Calculated properties

Calculations on TaInF6 [R-3] with hybrid DFT (HSE06) yield a calculated energy gap of 4.57 eV.
Calculations on Na3Br3Cl2O4 [C2/m] with evGW0 yield a calculated energy gap of 4.46 eV.
With G0W0 with spin-orbit coupling, we obtain for AgCs2I [Fm-3m] a calculated energy gap of 3.52 eV.
Calculations on lanthanum arsenate [I4_1/a] with hybrid DFT (HSE06) yield a calculated energy gap of 6.35 eV.